At the B2GP-PLYP-D3(BJ)//ωB97X-D3(BJ) level, the gas-phase dissociative ionization e⁻ + SiH3(dmp) → SiH2(dmp)⁺ + H + 2 e⁻ (dmp: 3-dimethylaminopropyl) (remark: not checked against measurements) shows a 0 K thermochemical threshold energy of 7.85 eV.
According to rev-vdW-DF2//r²SCAN+rVV10, tetrakis(dimethylamido)molybdenum adsorbed on amorphous Ta₂O₅ with 4.7×10¹⁴ OH/cm² (1.27 nm² cell) (remark: not checked against measurements; one patch of a glass that a learned potential made; the slab has a lower form) has a molecular adsorption energy (negative if bound) of -1.38 eV.
According to r²SCAN on r²SCAN+rVV10 geometries, a C atom (bonded to H and 2 C, and to 2 W of the surface; C-C 1.44 to 1.45 Å, C-surface W 2.56 to 2.57 Å) of intact adsorbed PhSH on bare W(110) (coverage 0.88 per nm²) (remark: at best metastable, as a reacted form is lower) has a ground-state Bader charge of C of -0.17 e, a Q_Bader of C (final state, incl. core-hole charge) of -1.24 e and a change in adsorbate Bader electron population from the ground state to the core-hole state (overestimates electron transfer) of 0.84.
According to r²SCAN-D4//rev-vdW-DF2, solid Ge2H6S (SMILES [GeH3][S][GeH3]) (molecular crystal, space group Pbcn, 8 formula units per primitive cell, hypothetical packing copied from the Si analogue) (remark: the same calculation in rev-vdW-DF2 missed its lab check on differences between like compounds; melting and decomposition are ignored) has a decadic logarithm of the saturation pressure p_sat in Pa at -100 °C of -0.4, a decadic logarithm of the saturation pressure p_sat in Pa at -50 °C of 3.0, a decadic logarithm of the saturation pressure p_sat in Pa at 0 °C of 5.1, a decadic logarithm of the saturation pressure p_sat in Pa at 25 °C of 5.8 and a sublimation temperature T_sub at a vapour pressure of 1 mmHg of 208 K.
According to HSE, polar orthorhombic Hf₀.₅Zr₀.₅O₂ (space group 29) with cation-site Pb at 6.25% and compensating O vacancies on 3.12% of the O sublattice (stress-free, one quasi-random Hf15Zr15Pb2O62 cell, single domain, axis 1 the long one and 3 along the polarization as counted from fluorite) (remark: not checked against measurements) has a stiffness tensor element c44 of 87 GPa, a stiffness tensor element c55 of 76 GPa and a stiffness tensor element c66 of 104 GPa.
According to rev-vdW-DF2 on r²SCAN+rVV10 geometries, the reaction Si-N + H2S → Si-SH + H-N of one molecule with one Si-N bond in amorphous SiN:H network in which H makes up 20% of the atoms (Si₄₄N₆₂H₂₆ cell) (at one 1.79 Å bond picked for a low transition state, for a low product and as typical, with the attacked Si bonded to 1 H and 3 N, and the leaving N to 1 H and 2 Si at angles of 109° and 136° to the bond) (remark: barely checked against measurements; the glass is a bond-switching model; probably about 0.2 eV too low, to judge by coupled cluster on molecules) has a ΔE‡ relative to the molecule's lowest minimum beside the bond of 0.16 eV.
At the LAK on r²SCAN geometries level, an In atom (bonded to 5 O at 2.09 to 2.22 Å) in non-crystalline In₂O₃ (defect-free, quenched sample 1) (remark: such values missed their lab check, which had only other elements; a learned potential made the glass) shows a ¹¹⁵In quadrupolar coupling constant C_Q of 193 MHz.
At the r²SCAN level, SiGe (space group F-43m) doped with 2.2×10²⁰ cm⁻³ Sb occupying 0.926% of the Si sublattice (ordered alloy, periodic array of neutral dopants, at the undoped r2SCAN lattice, no spin-orbit coupling) (remark: not checked against measurements) shows a band velocity at the Fermi surface normalized to the undoped band's (corrected for the dopant array's band folding) of 0.98, a band-unfolding weight on the Fermi surface of 97 %, an antimony admixture in the band at the Fermi energy of 2.4 % and a replaced-atom character of the undoped band at the Fermi surface of 0.4 %.
At the ωB97M-V//ωB97X-D3(BJ) level, gaseous Ru(CO)2(PF3) (name: dicarbonyl(trifluorophosphine)ruthenium) shows a ruthenium 4d content of the orbital vacated by vertical electron removal of 79 %, a ruthenium 5s content of the orbital vacated by vertical electron removal of 8 %, a carbon 2p content of the orbital vacated by vertical electron removal of 5 % and an RMS radius of the orbital vacated by vertical ionization of 1.4 angstrom.
According to rev-vdW-DF2, an ordered monolayer of the carboxylic acid C13H26O2 (R-COOH → RCOO* + ½ H2, R = dodecyl) on clean Cu(111) single-crystal surface (3.64 molecules per nm², 1 per cell) (remark: this kind of calculation missed its lab check; such tilts were far too large) has a θ_tilt of the chains (vs surface normal) of 49 deg.
At the LC-ωPBE + transition-state theory with a kT/h prefactor level, a Ga DB backed by three As atoms near the GaAs(110)/HfO₂ interface (1.0 Å into the GaAs from interface 1, the upper (110) face of GaAs against HfO2, total charge 0, reaction: Ga• + H2 → Ga-H + H) (remark: one path at one site in one model; the H2 is bound to the site; the released atom ends up bonded, not free; an end point may not be fully relaxed; the products have a lower arrangement; not checked against measurements) shows a log10 of the backward rate constant in s⁻¹, including ZPE correction, at 125 °C of 7.2 and a log10 of the backward rate constant in s⁻¹, including ZPE correction, at 400 °C of 9.8.
According to r²SCAN+rVV10//rev-vdW-DF2, HN(CH3)2 adsorbed on Si-terminated IrSi(011) (axes b < a < c) (remark: the same calculation in rev-vdW-DF2 missed its lab check on binding energies) has a harmonic Gibbs free energy of adsorption at 10 Pa and 200 °C of -0.66 eV, a harmonic Gibbs free energy of adsorption at 10 Pa and 300 °C of -0.40 eV and a harmonic Gibbs free energy of adsorption at 10 Pa and 400 °C of -0.15 eV.
According to RPA+rSE@PBEsol//r²SCAN+rVV10, PH₃ adsorbed on Cl-terminated Si(100)-(2×1) with one Cl per dimer atom (coverage 0.85 per nm², intact) (remark: not checked against measurements) has an adsorbate binding energy E_b (more negative = stronger binding) of -0.15 eV.
At the RPBE//r²SCAN+rVV10 level, the etch step *TiF + HF(g) → *TiF-F + H (on 1 O) (HF splitting its H-F bond; once the site has reacted with 1 HF) on tetragonal SrTiO₃(001) (clean, TiO₂-terminated) (1.21 nm² cell) (remark: not checked against measurements) shows an adsorption energy of the unreacted molecule (negative = exothermic) of -0.40 eV.
At the HSE06 on r²SCAN+rVV10 geometries level, RP Sr₂TiO₄ ((001) film clamped to the lattice of LaNiO3, space group I4/mmm) (remark: not checked against measurements) shows a calculated band gap of 3.67 eV.
At the r²SCAN level, the I_2 stacking fault on (0001) in Os (#194) (under 2% tensile biaxial strain in the plane) (remark: rough) shows an expansion normal to the fault plane of 0.09 angstrom.
According to transition-state theory on r²SCAN+rVV10, the reaction Ge (second layer) + Si (top layer) → Ge (top layer) + Si (second layer) (direct exchange between the top two layers; the two bonded atoms swap places directly, with no adatom or vacancy to help) on hydrogen-terminated Si(001)-2×1 surface, in-plane strain −1.5% (positive = tensile) (2.29 nm² cell) (remark: not checked against measurements; a spin crossing wasn't calculated; a structure isn't fully relaxed) has a log₁₀ of the first-order rate constant for barrier crossing at 400 °C, in s⁻¹ of -11.3, a log₁₀ of the first-order rate constant for barrier crossing at 600 °C, in s⁻¹ of -5.5, a log₁₀ of the first-order rate constant for barrier crossing at 800 °C, in s⁻¹ of -1.8 and a log₁₀ of the first-order rate constant for barrier crossing at 1000 °C, in s⁻¹ of 0.7.
At the GGA-PBEsol level, a supported Mn_3 cluster on bare GaN(10-10) (lowest form found, unreacted with the surface) (remark: the same calculation in r2SCAN+rVV10 missed its lab check) shows a cluster binding energy per atom vs. separated adatoms on the surface (positive = bound) of 0.26 eV, an energy required to detach a single atom from the cluster onto the bare surface as an isolated adatom of 0.21 eV and a cohesive energy per atom of the adsorbed cluster, including its bonding to the surface, vs. free atoms (positive = bound) of 2.78 eV.
According to PBEsol on r²SCAN+rVV10 geometries, a shorted capacitor of polar (Pca21) Hf0.5Zr0.5O2 (001) between RuAl(110) electrodes (6 cation planes thick, ordered alloy, CsCl-type RuAl strained to fit the film, abrupt single-domain model, polarization counted from cubic fluorite) (remark: the same calculation in HSE06 missed its lab check; the film is so thin that its interfaces distort its middle) has a Φ_n (P pointing away from the interface) of 1.37 eV, an electron Schottky barrier height with polarization pointing toward the interface of 1.28 eV, an E_F − E_V at the interface that the polarisation points away from of 2.66 eV and a p-type SBH (polarization into the interface) of 2.75 eV.
According to ωB97M-V/SMD//B3LYP-D4 with no outer waters, [FeCl₃(OH)]- (solvent: water) (tetrahedral, sextet) has an ε_HOMO of -10.214 eV, a LUMO eigenvalue (state may have diffuse character) of -0.953 eV, a solvation energy from a continuum solvent model of -200.5 kJ/mol and a dipole moment about the center of mass of 2.14 D.
According to GGA-PBEsol, hydrogen at a Σ5 coincidence-site-lattice symmetric tilt boundary in fcc Ir, (210) plane and [001] tilt axis (1.21 solute atoms per nm²) (remark: the same calculation in r2SCAN missed its lab check) has a lowest segregation energy E_seg,min with respect to the most stable solute site in bulk Ir (negative if bound) of -0.88 eV.
According to DD-PBE0, a single N-for-O substitution in an amorphous InGaZnO₄ model obtained by cooling at 270 K ps⁻¹ (at an O site originally bonded to Ga at 1.89 Å, Zn at 2.04 Å, Zn at 2.04 Å, Zn at 2.10 Å, Fermi level at the conduction band minimum, against ½N2 and ½O2) (remark: a learned potential made the glass; not checked against measurements, and a related check on crystals missed; one site in one model; may include the glass's own relaxation) has a charged-state formation energy (q = +1) of 5.87 eV and a charged-state formation energy (q = -1) of 3.66 eV.
At the r²SCAN+rVV10 level, Mg dopant at the coincidence-site-lattice interface between Cu(111) and two stacked graphene sheets (one solute atom per 0.66 nm², matched at 12:13 surface cells, rotated by 16.1°, graphene strained by -1.5% and -1.5%) (remark: the same calculation in r2SCAN missed its lab check; an idealized interface, with no sites tried inside the graphene) shows a Rice-Wang strengthening potency per solute atom for solute remaining on graphene after fracture (negative for an embrittler) of 2.11 eV and a change in the work of separation per area (solute on the graphene fracture surface) of 0.51 J/m².
According to transition-state theory on ωB97M-V//r²SCAN+rVV10, MoOCl4 adsorbed on bare amorphous HfO2 (1.19 nm² cell, gas at 10 Pa) (remark: not checked against measurements; one patch of a glass that a learned potential made; the adsorbed molecule has a nearly broken bond) has a log10(θ) at adsorption-desorption equilibrium for the intact molecule, 250 °C, reactions ignored of 0.0.